According to r2SCAN+rVV10, AgZn3GaS5 in P1 has a bulk modulus B0 of 77 GPa.
According to r2SCAN+U, Mn5Si4O14 in P-1 has an average volume per atom of 13 Å³/atom.
According to G₀W₀@r2SCAN (with r2SCAN's spin-orbit coupling added), Bi6TeO12 in R-3 has a calculated min. direct gap (G0W0, incl. SOC) of 3.80 eV and a calculated G0W0+SOC direct–fundamental gap difference of 0.24 eV.
According to RPBE, the (110) surface of Na15Ge4 in I-43d (remark: on the first side of (110), N next to Na, H to Ge and Na) has a RPBE activation energy for NH3 dissociation from the gas phase of 0.54 eV, a RPBE energy barrier for NH3 dissociation from the molecularly adsorbed state of 1.01 eV and a NH3 dissociation TS energy (RPBE) of 0.536 eV.
At the r²SCAN level, SrMo2O4(AsO4)2 in P21/c shows a G-modulus of 33 GPa and a Young's modulus (Y) of 84 GPa.
At the r²SCAN level, KNi2Si in Pmmn shows a G-modulus of 20 GPa and a Young's modulus (Y) of 51 GPa.
At the r2SCAN+rVV10 level, Li2Rh2C in P4/mmm shows an area fraction of {001} facets in the Wulff shape of 33.9 %.
At the r²SCAN level, a (100) slab of Li4Zr3O8 in P2/c shows a specific surface energy of 1.1 J m-2.
At the r2SCAN+rVV10 level, Sc5Se8 in C2/m shows a crystallographic density Dx of 4.47 g/cm3, an energy above the convex hull of competing phases of 78 meV per atom, an energy of cohesion of 5.11 eV atom⁻¹ and a DOS at EF of 0.36 per eV per atom.
According to r²SCAN, Sc2Zr3N4 in C2/m has an E_form of -1.8 eV atom⁻¹.
At the r²SCAN level, V4Mo3Al in Im-3m shows a G-modulus of 97 GPa and a Young's modulus (Y) of 254 GPa.
At the r²SCAN level, Ti7Rh in Im-3m shows a G-modulus of 41 GPa and a Young's modulus (Y) of 111 GPa.